ferroelectric orthorhombic hafnium oxide, Si_Hf-Sr_Hf pair
functional: hybrid DFT (HSE06)
remark: the host may rearrange around Si_Hf–Sr_Hf(0)
E_bind for neutral defects (positive means attraction): 1.75 eV